Calculations on the reaction OH* + phenol → OPh* + H2O on amorphous SiO2 with 4.1 OH per nm² (1.45 nm² cell) with HSE06-D3(BJ)//r²SCAN+rVV10 (remark: r2SCAN+rVV10 missed its lab check on barriers; one patch of a glass that a learned potential made; the adsorbed and transition states count from slightly different forms of the surface; the slab has a lower form) yield a transition-state energy relative to the adsorbed state of 1.58 eV.

Calculations on the reaction AsH3(g) → AsH2* + H* (dissociative adsorption) at the two atoms of one dimer (bare Si and bare Si) on clean Si(001)-2×1, strained by +1.5% in its plane (2.44 nm² cell) with r²SCAN+rVV10 (remark: this method missed its lab check on barriers) yield a forward reaction barrier from the adsorbed state of 0.55 eV, a transition-state energy relative to the separated reactants of -0.46 eV and an activation energy of the reverse reaction of 2.11 eV.